According to hybrid DFT (HSE06), complex of W_Mo and a nearby H adatom in unsupported monolayer 2H-MoTe2 (remark: the same atoms are lower as another defect; not checked against measurements) has a binding energy (positive if they attract) (between neutral defects) of 0.01 eV.
At the r2SCAN-D4/SMD//B3LYP-D4 level, the aqueous cleavage of the Ge-Ge bond of Ge(OGeH3)3-GeH3 (a cluster model of germanium under its native oxide) by F⁻ (3 further explicit waters, etchant at 1 mol/L, associative path) (remark: this method missed its lab check; rough, as its top isn't a saddle; ωB97M-V's barriers for Ge and SiGe are far above those from measured etch rates) shows a Gibbs energy barrier at 25 °C (largest rise from the reactants or any minimum reached first) of 133.0 kJ/mol and a log10 of the Eyring rate per bond in s⁻¹ (25 °C, 1 mol/L of etchant) of -10.5.
At the r2SCAN-D4/SMD//B3LYP-D4 level, the aqueous transformation of the reactants HF and Ga(OH)2(NHGaCl2(H2O))(H2O) into the products Ga(OH)2(NH2)(H2O) and GaFCl2(H2O) (undissociated molecules at 1 mol/L in pure water, no explicit solvent) (remark: checked against only a few measurements; the continuum hydrates HF too weakly) shows a Gibbs energy of reaction at 25 °C of -35.8 kJ/mol.
At the HSE06-D3(BJ)//r2SCAN+rVV10 with a CCSD(T) cluster correction level, the reaction SiH2Cl* + H* → SiH2* + HCl(g) (elimination from an adsorbed fragment; the group's Cl leaves with the other site's H) at two bonded surface atoms (Si-SiH2Cl and C-H) on 4H-SiC(11-20) with all other surface sites terminated by H (1.07 nm² cell) (remark: not checked against measurements; the reference surface relaxed to a lower form) shows an activation barrier of 3.87 eV and a reverse barrier (from the adsorbed products) of 1.00 eV.
At the HSE06 ΔSCF level, an O atom (bonded to 1 Zn at 1.97 Å and 2 Hf at 2.00 to 2.18 Å; 3.5 Å from the defect's centre; 1.2 Å into the amorphous HfO2 from the interface) at an O vacancy (charge 0; 2.0 Å into the amorphous InGaZn4O7 from the interface) in a stack of a-HfO2/a-InGaZn4O7 stack (remark: atoms' shifts narrowly missed their lab check; one small model of the interface; includes a wider rearrangement of the stack; atoms move off their sites) shows a core-level O 1s binding-energy shift (relative to the mean line inside the amorphous HfO2 without the defect) of 0.05 eV.
According to rev-vdW-DF2, Ru(acac)2(CO)2 adsorbed on Al-terminated RuAl(100) precovered with 1.9 acac per nm² (1.61 nm² cell, acac: acetylacetonate) (remark: an adsorbed state may be short-lived) has a shortest bond from adsorbate C to surface Al of 2.54 Å and a longest Ru-C bond length within the adsorbate of 2.33 Å.
According to ωB97M-V/SMD//B3LYP-D4, the aqueous cleavage of the Si-Si bond of Si(SiH3)2(OH)-SiH3 (a cluster model of silicon) by OH⁻ (6 further explicit waters, etchant at 1 mol/L, associative path) (remark: this method missed its lab check) has a Gibbs energy of the reactant complex relative to the separated reactants (25 °C) of -19.5 kJ/mol, a Gibbs energy of the first transition state relative to the separated reactants (Si-O forms and H transfer, 25 °C) of 26.0 kJ/mol, a Gibbs energy of the first intermediate relative to the separated reactants (adduct, 25 °C) of 9.3 kJ/mol, a Gibbs energy of the second transition state relative to the separated reactants (Si-Si breaks, 25 °C) of 19.2 kJ/mol, a Gibbs energy of the second intermediate relative to the separated reactants (with the bond broken and a new group on the center, 25 °C) of 2.1 kJ/mol and a Gibbs energy of the third transition state relative to the separated reactants (H transfer, 25 °C) of 4.7 kJ/mol.
At the hybrid DFT (HSE06) level, a Ca(Ga)-Sn(Ga) pair in monoclinic Ga2O3 (charge +1, spin 1/2, on the Ga site with 6 O at a mean 2.00 Å and the Ga site with 6 O at a mean 2.00 Å, about C1 symmetry, nucleus: Ga with 4 O at 1.81 to 1.90 Å, 1.9 Å from the atom with the most spin) shows a quadrupole coupling eQVzz/h of ⁶⁹Ga of 36.4 MHz, a field-gradient asymmetry η of 0.21, a net spin on the atom (in its Voronoi cell) of -0.005 electrons, a net s spin on the atom (in its PAW sphere) of -0.004 electrons, a net p spin on the atom (in its PAW sphere) of -0.009 electrons and a net d spin on the atom (in its PAW sphere) of 0.005 electrons.
At the PBEsol on HSE06 geometries level, interstitial H in zinc-blende InP (space group F-43m) (charge 0, spin 1/2, about C3v symmetry, nucleus: In with 4 P at 2.54 to 2.57 Å and 1 H at 2.77 Å, 4.22 Å from the atom with the most spin, mean of 3 alike) (remark: this charge is never the stable one; the isotropic part lacks core polarization) shows an isotropic ¹¹⁵In hyperfine coupling a of 198 MHz and an axial ¹¹⁵In hyperfine coupling b (A∥ = a + 2b) of 4.56 MHz.
At the DFT (r2SCAN) level, Y_Nb in a-Ni60Nb40 (mean over sites) (remark: not checked against measurements; a learned potential made the glass; only 1 site gave a value; sites were chosen for an easy hop of the host's atom) shows a binding energy to a neighbouring Nb vacancy (positive if they attract) of 0.26 eV and a barrier to hop into a neighbouring Nb vacancy of 0.11 eV.
According to HSE06 on r2SCAN geometries, an O atom (bonded to 1 In and 2 Ga; 2.67 Å from the defect) at an O vacancy holding one H (charge +1; as H on metal; the missing O was bonded to 3 Ga; nearest metals Ga at 1.8 Å, Ga at 1.9 Å, Ga at 2.2 Å, Ga at 3.6 Å and Ga at 3.8 Å) in In-Ga-O in the amorphous phase (In:Ga at. ratio 1:5) (remark: such values missed their lab check; a learned potential made the glass) has a quadrupole coupling C_Q of ¹⁷O of -5.81 MHz.
According to r2SCAN+rVV10, the etch step (*N)2(*NH)Si(NH2) + HCl(g) → (*N)2SiCl(NH2)···*NH2 (HCl adding across the Si-N back bond (to *NH)) on amorphous Si3N4 functionalized with NH2 (4.3/nm²) and NH (4.3/nm²) (at the Si that starts bonded to N at 1.71, N at 1.71, N at 1.81 and N at 1.85 Å, 1.16 nm² cell) (remark: its edge-sharing tetrahedra may be unusually reactive; one patch of a glass that a learned potential made; one site of one small amorphous model; other bonds change too; the surface is metastable, as it has a lower form) has a zero-point correction to the reaction energy (from the separated reactants to the product) of 0.17 eV.